Crystal	Symmetry	Functional	Cell volume per atom [Å³/atom]
PbLa2O2	I4/mmm	r²SCAN+rVV10	23.9